At the r2SCAN level, Ga on Si's site next to S on C's site in 4H-SiC [P63mc] (4H polytype, charge 0, Cs symmetry) shows a mean bond length d_S–Si from the defect S to its 2 nearest Si atoms (96-atom host supercell, 1×1×1 k-mesh) of 2.155 Å and a total magnetic moment (spin contribution) of 1 Bohr magnetons.